Computed values

Compound  Method  Remark  σ(occupied KS H level) over sites, q = -1 [eV]
interstitial H in amorphous In-Ga-Mg oxide (In:Ga:Mg = 1:1:1)  HISS  a learned potential made the glass; leaves out levels buried in the valence band  0.26